{"compound": "Mg4Zn2GeO8", "space_group": "I4/mmm", "method": "DFT-LDA", "remark": "doubtful: it includes the strain energy of another functional's geometry", "mixing energy relative to Mg6GeO8 and Zn6GeO8 in the Fm-3m structure [meV per atom]": -5.497}